Computed values

| crystal | system | method | remark | result |
|---|---|---|---|---|
| pristine TiN(100) | surface Ti atom (bonded to 5 N, and to I of the adsorbate; 0.1 Å below the adsorbate-free surface's top heavy atom; one of 3 alike) beside reacted SiI4 (split into I3Si (on Ti) and I (on Ti)), adsorbed at an areal density of 0.86/nm² | r2SCAN ΔSCF on r2SCAN+rVV10 geometries | its lab check passed, but had no case like this; its calibration, in a metal, may not carry over; other products may be lower | Ti 2p3/2 BE (vs. EF, one-point calibration to experiment) 454.93 eV |
| bare Ti(0001) | surface Ti atom (bonded to 10 Ti, and to Si of the adsorbate; 0.3 Å below the adsorbate-free surface's top heavy atom) beside the adsorbed product of the step SiH4 → SiH3* + H*, coverage 0.84 per nm² | r2SCAN ΔSCF on r2SCAN+rVV10 geometries | its lab check passed, but had no case like this; the product may have lower forms | Ti 2p3/2 BE (vs. EF, one-point calibration to experiment) 453.33 eV; Ti 2p3/2 CLS relative to the substrate component -0.40 eV; initial-state term of ΔEB(Ti 2p3/2) relative to the substrate line -0.40 eV; final-state relaxation term in BE(Ti 2p3/2) − BE(substrate Ti 2p3/2) 0.00 eV |